Simulation summary

Y9Cu2Pd22Au3 (P1), widely separated impurity pair by rev-vdW-DF2 → density of states within about 0.4 eV of the Fermi energy 0.450 states/eV per atom
MgTiRh4Zn2 (P4/mmm), Cd incorporated on the Zn sublattice (CdZn) (site 1 of 2), 1-in-8 replacement by vdW-DF2 → density of states within about 0.4 eV of the Fermi energy 0.425 states/eV per atom
Ag5In3 (Cmmm), Ge incorporated on the In sublattice (GeIn) (next to 8 Ag and 4 In), 1-in-12 replacement by r²SCAN+SOC → density of states within about 0.4 eV of the Fermi energy 0.295 states/eV per atom
Sr4ZnIn (P4/mmm), neutral vacant Sr site (VSr) (13-fold site), cell size N_atoms = 24 by r2SCAN meta-GGA → density of states within about 0.4 eV of the Fermi energy 0.843 states/eV per atom
CaNiGa4 (Pmma), neutral vacant Ga site (VGa) (next to 2 Ni), cell size N_atoms = 24 by r2SCAN meta-GGA → density of states within about 0.4 eV of the Fermi energy 0.263 states/eV per atom
Mn4Ga4Al3In (Imm2) by r2SCAN meta-GGA → density of states within about 0.4 eV of the Fermi energy 0.450 states/eV per atom, spin polarisation of the electronic states near the Fermi level -21.46 %, max. atomic spin moment m_s 2.553 μ_B
TaFe2Ni9 (P4/mmm), neutral vacant Ni site (VNi) (site 2 of 4), cell size N_atoms = 48 by DFT (PBEsol) → density of states within about 0.4 eV of the Fermi energy 0.747 states/eV per atom, spin polarisation of the electronic states near the Fermi level -43.07 %, cell spin magnetic moment 37.68 μ_B, max. atomic spin moment m_s 3.049 μ_B
anti-ThCr2Si2-type La2BiO2, Fe incorporated on the Bi sublattice (FeBi), x_Fe = 20% by r2SCAN meta-GGA (remark: doubtful: two programs disagree under PBEsol) → density of states within about 0.4 eV of the Fermi energy 0.184 states/eV per atom, spin polarisation of the electronic states near the Fermi level -12.57 %